{"compound": "gas-phase reaction Hf(CH3O)(MeCp)2(CH3) + cyclo[CH2SiH2CH2SiH2] → Hf(CH2SiH2CH2SiH2(cyclo[CHCHCHCHC(CH3)]))(CH3O)(MeCp)(CH3)", "system": "second reactant: a molecular model of a carbosilane ring of two Si; surface modeled: a low-k organosilicate", "method": "ωB97M-V//ωB97X-D3(BJ)", "remark": "not checked against measurements", "enthalpy of reaction at 298 K [kJ/mol]": 38.5, "ΔG_rxn (100 °C, 1 bar) [kJ/mol]": 96.1, "ΔG_rxn (200 °C, 1 bar) [kJ/mol]": 113.1, "ΔG_rxn (300 °C, 1 bar) [kJ/mol]": 130.2, "ΔG_rxn (400 °C, 1 bar) [kJ/mol]": 147.4}